Formula; Space group; Case; Method; Remark; Energy per atom relative to the bulk crystal at 0 K [eV per atom]; Effective surface energy γ_eff at 0 K (excess energy per nominal area) [J m-2]
WC; P-6m2; free-standing 1.06 nm diameter [0001] nanowire, 24 atoms per repeat, as W12C12; r²SCAN; "not checked against measurements; magnetic here, unlike the bulk, perhaps spuriously"; 0.887; 3.60
Ir; Fm3̄m, no. 225; free-standing (110) nanofilm (thickness 0.68 nm), 5-atomic-layer-thick film; PBEsol on rescaled r²SCAN geometries; not checked against measurements; 0.864; 3.33